Computed values

α-cristobalite SiO$_{2}$(101) with single silanols (one OH per surface Si) at 4.9 per nm², reaction O-Fe(C5H5)* + NH3 → O-Fe(NH2)* + CpH (co-reactant's ligand exchange; following O-H* + FeCp2 → O-Fe(C5H5)* + CpH; the grafted Fe is bonded to one O and one OH of the surface), periodic surface cell, 1.63 nm²; transition-state theory on rev-vdW-DF2//r²SCAN+rVV10 (remark: r2SCAN+rVV10 missed its lab check on barriers; a lower path may exist; the products lie above the transition state); log10 of the reaction rate per free site in s⁻¹ from the gas at 1 Torr and 200 °C: -3.5; log10 of the reaction rate per free site in s⁻¹ from the gas at 1 Torr and 300 °C: -2.5; log10 of the reaction rate per free site in s⁻¹ from the gas at 1 Torr and 400 °C: -1.8; log10 k$_{ads}$→TS (k in s⁻¹) at 100 °C: -5.1; log10 k$_{ads}$→TS (k in s⁻¹) at 200 °C: -1.4; log10 k$_{ads}$→TS (k in s⁻¹) at 300 °C: 1.0
Ge(111), with one H on each top Ge atom, etch step (*Ge)3GeBr + HF(g) → (*Ge)2GeBrF + *GeH (HF breaking the Ge-Ge back bond), 1.25 nm² cell; transition-state theory on HSE06-D3(BJ)//r²SCAN+rVV10 (remark: r2SCAN+rVV10 missed its lab check on barriers); log10 of the reaction rate per free site (s⁻¹) from the gas at 1 Torr and 25 °C: -32.6; log10 of the reaction rate per free site (s⁻¹) from the gas at 1 Torr and 250 °C: -17.3; log10 of the reaction rate per free site (s⁻¹) from the gas at 1 Torr and 600 °C: -9.1; log10 k$_{ads}$→TS (s⁻¹) at 25 °C, adsorbed state as reactant: -27.4; log10 k$_{ads}$→TS (s⁻¹) at 250 °C, adsorbed state as reactant: -10.5